{"compound": "PSG with a 1:8 P:Si atomic ratio (modeled as Si32P4O74)", "system": "one Xe atom, transition state for passage through the bottleneck of one cell (ring of 9 Si, 1 P and 10 O), centred 2.3 Å from the nearest atom of the undeformed glass, tightest contact Xe to O at 2.79 Å", "method": "r2SCAN+rVV10", "remark": "the glass is a bond-switching model", "Bader charge on Xe [e]": 0.07, "largest atomic displacement u_max (glass atoms only) [Å]": 0.84, "distortion energy of the glass matrix [eV]": 1.26}
{"compound": "mono-Cl-terminated Si(111), one Cl per top-layer Si", "system": "etch step (*Si)2SiCl2 + F2(g) → (*Si)SiCl2F + *SiF (F2 breaking the Si-Si back bond; once the site has reacted with 1 Cl2), 1.15 nm² surface cell", "method": "r2SCAN+rVV10", "remark": "a structure isn't fully relaxed; an adsorbed atom starts beneath the surface; includes the strain of a crowded layer", "zero-point energy correction to the activation barrier, relative to the adsorbed state [eV]": -0.03, "change in zero-point energy from the separated reactants to the transition state [eV]": -0.02}
{"compound": "amorphous multicomponent oxide with In, Ga and Zn cations in a mole ratio of 5:1:6", "system": "O atom (bonded to 3 In and 1 Zn; 3.00 Å from the defect) at an O vacancy holding one H (charge -1; as H on metal; the missing O was bonded to 2 In and 2 Zn; nearest metals In at 1.6 Å, In at 1.9 Å, In at 2.5 Å, Zn at 2.5 Å and Zn at 2.8 Å)", "method": "r²SCAN", "remark": "such values missed their lab check; a learned potential made the glass; it may ionize in a larger cell; metals trap two of the electrons, and in HSE06 such forms are almost never as stable as charge +1; includes a lasting rearrangement of the glass; the sign means little, as η is near 1", "¹⁷O quadrupole coupling C_Q (eQV_zz/h) [MHz]": 2.48, "ηQ": 0.94}
{"compound": "O2 adsorbed on Ru(0001) precovered with 9.8 O per nm²", "system": "1.02 nm² cell", "method": "rev-vdW-DF2", "shortest O–Ru bond length between adsorbate and surface [Å]": 1.98, "adsorbate O–O bond length [Å]": 1.44}
{"compound": "organosilicate glass (SiCOH) with one methyl group to each Si (modelled as Si22C22O33H66)", "system": "one triplet O2 molecule, at one cell's bottleneck, centred 1.83 Å from the nearest atom of the undisturbed glass, closest contact O to H 2.51 Å", "method": "r2SCAN+rVV10", "remark": "the glass is a bond-switching model; the search can miss sites where the gas takes an electron or reacts; the top is approximate, as no saddle converged", "hop length [Å]": 4.7, "maximum net displacement of a glass atom in the jump over the barrier [Å]": 0.8, "migration energy Em for that individual jump from its shallower side, computed with coarser settings [eV]": 0.09, "ΔE‡ for that one hop from the deeper to the shallower site (coarser settings) [eV]": 0.23}
{"compound": "polar orthorhombic (Pca21) HfO2 with Ce on 6.25% of the cation sites, with the dopants filling adjacent cation planes in turn, normal to the polar phase's b axis", "system": "stress-free, Hf30Ce2O64 cell, uniform polarization reversal through the tetragonal structure", "method": "r2SCAN+rVV10", "transition-state volume per cation [Å3]": 33.61, "calculated band gap (at the transition state) [eV]": 2.71}
{"compound": "CH3C(CH)OH on the Al/Co-terminated (110) surface of CoAl", "method": "RPBE//rev-vdW-DF2", "remark": "the same calculation in rev-vdW-DF2 missed its lab check", "energy of formation from CH4(g), H2O(g) and H2(g) [eV]": 3.61}
{"compound": "dried amorphous SiO2, with strained, exposed Si and 1.4 free OH per nm²", "system": "surface Si atom (bonded to 4 O, and to N of the adsorbate; 1.5 Å below the adsorbate-free surface's top heavy atom) beside intact adsorbed NMe3, coverage 0.69 per nm²", "method": "r2SCAN+rVV10", "remark": "one small patch, and a learned potential made the glass; the surface is metastable, as it has a lower form", "shortest Si-O bond distance [Å]": 1.71, "longest Si-O bond distance [Å]": 1.75, "surface–adsorbate Si–N bond length [Å]": 1.95}
{"compound": "the gas-phase reaction GeCl3(NMe2) → GeCl2(NMe2) + Cl", "method": "a collision-limit estimate on ωB97M(2)//PBE0-D3(BJ)", "remark": "not checked against measurements", "upper limit of log10 k∞ (k∞ in s⁻¹) at 200 °C": -24.0, "upper limit of log10 k∞ (k∞ in s⁻¹) at 300 °C": -16.8, "upper limit of log10 k∞ (k∞ in s⁻¹) at 400 °C": -11.7}
{"compound": "CaAu2Ge2", "space_group": "I4/mmm", "method": "r²SCAN", "a [Å]": 4.449, "lattice parameter c [Å]": 10.329, "experiment": "a = 4.43, c = 10.23 Å (ThCr2Si2 type, X-ray diffraction)"}
{"compound": "antipolar orthorhombic (Pbca) ZrO2 doped with 6.25 cat.% Ba, charge-compensated by oxygen vacancies on 3.12% of the O sites", "system": "stress-free, Zr30Ba2O62 SQS supercell, one configuration", "method": "r2SCAN+rVV10", "remark": "not checked against measurements", "total energy difference with respect to the polar Pca2_1 polymorph [meV per formula unit]": -21.9}
{"compound": "CH3C(C)CH3_ads on nickel (111)", "method": "rev-vdW-DF2", "shortest C–Ni bond length between adsorbate and surface [Å]": 1.85, "longest C-C bond length in the adsorbate [Å]": 1.51}
{"compound": "tetragonal tungsten silicide", "space_group": "I4/mmm", "system": "single-crystalline, (110) top surface, in-plane current with I ⟂ [1-11], specularity parameter p = 0 at all surfaces", "method": "r2SCAN + a Boltzmann size-effect model", "remark": "not checked against measurements; its bulk resistivity comes from a calculation that missed its lab check", "electrical resistivity at T = 295 K for a square cross-section interconnect line with 5 nm width [μΩ cm]": 142, "electrical resistivity at T = 295 K for a square cross-section interconnect line with 10 nm width [μΩ cm]": 76.1, "electrical resistivity at T = 295 K for a square cross-section interconnect line with 20 nm width [μΩ cm]": 43.0}
{"compound": "orthorhombic Y2Ir3Ge5", "space_group": "Ibam", "system": "geometry optimized at the r²SCAN level, axis convention c < a < b", "method": "r2SCAN + Boltzmann transport with a constant mean free path", "remark": "this method missed its lab check; the bands' parts of the mean Hall coefficient nearly cancel, so unequal scattering could change even its sign", "nH(295 K) from the magnitude of the mean Hall coefficient [×10²² cm⁻³]": 1.64, "μH/λ at 295 K (mean free path λ in nm) [cm² V⁻¹ s⁻¹]": 1.26}
{"compound": "GaAs (001) (beta2(2x4) reconstruction, otherwise clean)", "system": "reaction AsH2* + H* → AsH* + H2(g) (elimination from an adsorbed fragment; the group's H leaves with the other site's H) at a threefold atom at the trench's edge and the dimer atom that it bears (Ga-AsH2 and As-H), 2.55 nm² surface cell", "method": "transition-state theory on HSE06-D3(BJ)//r2SCAN+rVV10", "remark": "not checked against measurements", "decadic logarithm of the kinetic constant for passing over the barrier, k in s⁻¹, at 400 °C": -1.0, "decadic logarithm of the kinetic constant for passing over the barrier, k in s⁻¹, at 550 °C": 1.8, "decadic logarithm of the kinetic constant for passing over the barrier, k in s⁻¹, at 700 °C": 3.7}
{"compound": "monoclinic ZrO2", "space_group": "P21/c", "system": "vacancy of Zr, net spin 1 μB at charge -3 and 0 μB at charge -4", "method": "r²SCAN", "remark": "one charge is never the lowest (negative U); the host also self-traps holes; such energies were too low in their lab check", "Franck-Condon photoionization energy for hole release from charge -3 [eV]": 2.54}